Calculated properties

Formula	System	Method	Z*(Ge), mean [e]	Z*(Zr), mean [e]	Z*(Ti), mean [e]	Z*(O), mean [e]
monoclinic (P21/c) ZrO2 with Ge on 6.25% of the cation sites and Ti on 6.25% of the cation sites	stress-free, one quasi-random Zr28Ge2Ti2O64 cell	r2SCAN+rVV10	4.42	5.31	5.35	-2.63